DFT results

compound & space group & case & functional & remark & result \\
\hline
bixbyite diindium trioxide & No. 206 & vanadium dopant on an In site, in its lowest form at each charge & r2SCAN meta-GGA & not checked against measurements & Ω_rel for q = +2 with EF at the valence-band maximum -5.9 Å3; relaxation volume of the defect with charge +2, electron chemical potential at the CBM 4.9 Å3; biaxial strain coefficient of the defect formation energy ((001) plane, tensile positive), lowest value over all orientations, charge state +2, Fermi energy at the valence-band edge 39 meV/%; largest (most positive) strain derivative of the formation energy among defect orientations, (001) biaxial tension, charge state +2, Fermi level at the valence band maximum 76 meV/%; minimum ∂E_form/∂ε over orientations, uniaxial tension along [110] with lateral relaxation, charge state +2, Fermi level at Ev -10 meV/%; maximum strain derivative of the defect formation energy over orientations, uniaxial tension along [110], charge state +2, Fermi level at the VBM 37 meV/% \\
magnesium monoxide (MgO) & - & Ni at an interstitial site (Niᵢ), in the lowest form on its migration path & r2SCAN meta-GGA & not checked against measurements & relaxation volume ΔV_rel of the 0 charge state 23.4 Å3 \\
tetragonal germanium(IV) oxide & - & Si–vacancy complex (Si_Ge–V_Ge), in the lowest form on its migration path & DFT (PBEsol) & a rival form or path lies close; not checked against measurements & Ω_rel for q = -4 with EF at the valence-band maximum 6.1 Å3; relaxation volume of the defect with charge -4, electron chemical potential at the CBM -26.9 Å3 \\
baddeleyite-type hafnium(IV) oxide & - & W–O complex (W_Hf–Oᵢ), in its lowest form at each charge & HSE06 hybrid DFT & not checked against measurements & Ω_rel for q = -1 with EF at the valence-band maximum -3.9 Å3; relaxation volume of the defect with charge -1, electron chemical potential at the CBM -3.9 Å3 \\